Computed values

Task: estimate the hybrid DFT (HSE06) result for the (110) surface of Ti2NbIn (Fm-3m) (6.9 Å film).
Answer: work function 4.37 eV

Task: estimate the DFT (PBEsol) result for the (010) surface of La2YIn3Te6 (C2/m) (6.7 Å film) (remark: doubtful).
Answer: work function 3.51 eV

Task: estimate the DFT (PBEsol) result for a (001) surface slab of Co4Fe3 (slab thickness ca. 10 Å, Miller indices {100} in the underlying cubic lattice, Ni substitution at the outermost Co positions).
Answer: work function 4.74 eV

Task: estimate the DFT (PBEsol) result for the (100) surface of LaZnSi (I-4m2) (8.5 Å film).
Answer: work function 3.41 eV

Q: What does DFT (PBEsol) give for a (100) surface slab of PdLa2Ca (around 11 Å in thickness, indices relative to the ordered structure's axes, outermost Ca exchanged for Sr)?
A: The work function is 2.68 eV.

Task: estimate the optPBE-vdW result for the (11-20) face of Sc2NS (P63/mmc) (5.0 Å slab).
Answer: work function 3.12 eV

Task: estimate the DFT (r2SCAN) result for the (0001) face of Ga2Au2Sb (P63/mmc) (12.8 Å slab).
Answer: work function 4.33 eV

Task: estimate the WC result for the (100) face of Zn2MnN3 (Cmc21) (9.4 Å slab) (remark: not the ground state).
Answer: work function 3.97 eV

Task: estimate the HISS result for the (11-20) face of SnAlO3 (P-31m) (7.5 Å slab) (remark: doubtful: a missing or small moment may come from starting with too little spin, or none).
Answer: work function 3.84 eV

Q: What does optB88-vdW give for a (001) surface slab of ZnRh2La2 (around 12 Å in thickness, indices relative to the ordered structure's axes, outermost Rh exchanged for Pt)?
A: The work function is 3.39 eV.

Task: estimate the DFT (r2SCAN) result for the (111) face of triplatinum tetroxide (Pt3O4) (Pm-3n) (4.8 Å slab).
Answer: work function 5.50 eV

Q: What does hybrid DFT (HSE06) give for the (11-20) face of GaCuMn (P-6m2) (10.2 Å slab) (remark: doubtful)?
A: The work function is 4.52 eV.

Q: What does r2SCAN+D3(BJ) give for the (100) surface of B5As3Sb2 (C2) (3.9 Å film) (remark: doubtful)?
A: The work function is 4.74 eV.

Q: What does vdW-DF3-opt1 give for the (11-20) face of ZnHf2N (R-3m) (9.6 Å slab)?
A: The work function is 3.60 eV.

Q: What does BEEF-vdW give for the (10-10) surface of CuIn (P6/mmm) (10.7 Å film)?
A: The work function is 4.46 eV.

Task: estimate the GAM result for the (110) surface of InBi (I4/m) (8.5 Å film).
Answer: work function 3.94 eV

Q: What does hybrid DFT (HSE06) give for the (110) surface of La2H5 (I41/amd) (3.9 Å film)?
A: The work function is 1.90 eV.

Q: What does TASK give for the (100) face of NbSiSb (P4/nmm) (3.6 Å slab)?
A: The work function is 4.08 eV.

Task: estimate the DFT (PBEsol) result for the (101) surface of Co3Si (I4/mcm) (4.0 Å film).
Answer: work function 4.97 eV

Task: estimate the optPBE-vdW result for the (10-11) face of PdCo4 (R-3m) (8.8 Å slab).
Answer: work function 4.83 eV

Task: estimate the HISS result for the (110) surface of Ta2WMn (Fm-3m) (4.4 Å film).
Answer: work function 4.62 eV

Q: What does DFT (PBEsol) give for a (110) surface slab of Al3AuRu2 (around 11 Å in thickness, indices relative to the ordered structure's axes, outermost Al exchanged for Mg)?
A: The work function is 4.22 eV.

Task: estimate the DFT (r2SCAN) result for the (101) face of Nb2HfSi2 (P4/mbm) (10.8 Å slab).
Answer: work function 3.68 eV

Task: estimate the DFT (PBEsol) result for a (101) surface slab of CaGe3 (thickness ≈ 13 Å, Ga substituted for the outermost Ge).
Answer: work function 4.07 eV

Task: estimate the DFT (PBEsol) result for the (110) face of Cu4Au (I4/m) (4.1 Å slab).
Answer: work function 4.40 eV

Task: estimate the hybrid DFT (HSE06) result for the (100) surface of TiTa (P4/nmm) (4.9 Å film).
Answer: work function 3.51 eV

Task: estimate the DFT (PBEsol) result for the (11-20) face of CuCo (R-3m) (7.4 Å slab).
Answer: work function 4.50 eV

Q: What does DFT (PBEsol) give for the (110) face of BiNiIn (F-43m) (6.7 Å slab)?
A: The work function is 4.38 eV.

Q: What does DFT (PBEsol) give for the (110) surface of Y3Cu (P4/mmm) (4.9 Å film)?
A: The work function is 2.94 eV.

Task: estimate the DFT (PBEsol) result for the (10-10) face of AlK2F6 (P-3m1) (9.7 Å slab).
Answer: work function 7.42 eV

Task: estimate the r2SCAN+D3(BJ)-ATM result for a neutral Ta vacancy in a sheet of TaOI2 (32-atom cell).
Answer: work function 5.12 eV

Q: What does DFT (PBEsol) give for the (11-20) face of Al3Ag3Co (R3m) (5.7 Å slab)?
A: The work function is 4.39 eV.